InZrS2 (space group R-3m) by r2SCAN+rVV10 -> permittivity at 633 nm (ε1) 3.3, permittivity at 633 nm (ε2) 3.2
MnZnGa$_2$ (space group P4/mmm) by r²SCAN -> largest spin moment within a sphere 3.62 μB
BaPd$_2$Sb (space group Pmmn) by r2SCAN+rVV10 -> mean interband ε2 from 800 to 2500 nm 10
PtCu$_2$Zn (space group Pmmn) by r²SCAN -> states at the Fermi level per eV per atom of its element (Pt 5d) 0.25, states at the Fermi level per eV per atom of its element (Cu 3d) 0.11, states at the Fermi level per eV per atom of its element (Zn 3d) 0.009
MgGaBO$_4$ (space group Cmcm) by r2SCAN shifted to the HSE06 gap -> refractive index at long wavelengths 1.75, electronic permittivity 3.08, refractive index at 589 nm 1.77, birefringence at long wavelengths 0.079, birefringence at 589 nm 0.083, Abbe number 64
La4BiSb2Te (space group P2/m) by r2SCAN+rVV10 -> states at the Fermi level per eV per atom of its element (Te 5s) 0.002, states at the Fermi level per eV per atom of its element (Te 5p) 0.046
Ba$_5$PdAu$_4$ (space group P4/mmm) by r²SCAN -> plasma frequency 4.47 eV, rms Fermi velocity 5.74 ×10⁵ m/s, resistivity times mean free path 15.2 ×10⁻¹⁶ Ω m², lowest plasma frequency 4.21 eV, highest plasma frequency 4.59 eV, resistivity times mean free path along best axis 14.1 ×10⁻¹⁶ Ω m²
La2IrPdZn (space group P4/nmm) by r²SCAN -> states at Fermi level with spin-orbit coupling 0.48 per eV per atom
Mg$_2$ScNbO$_6$ (space group R3) by r²SCAN -> volume 11.0 Å³ per atom
Zr$_{10}$AlSnSb$_4$ (space group I422) by r²SCAN -> shear modulus 58.3 GPa, Young's modulus 150 GPa, Poisson ratio 0.29, density 7.32 g/cm³, hydrostatic bulk modulus 116 GPa, universal anisotropy index 0.45
Sr$_2$Rh$_5$Zn$_{12}$ (space group R$\bar{3}$m) by r²SCAN -> absorption of a small sphere in water (400 to 700 nm) 19 μm²/μm³, absorption of a small sphere in water (700 to 1350 nm) 5.3 μm²/μm³
Tl$_2$Ag$_2$F$_7$ (space group Cmmm) by r²SCAN -> interband ε2 (3 eV) 0.58, interband ε2 (5 eV) 1.3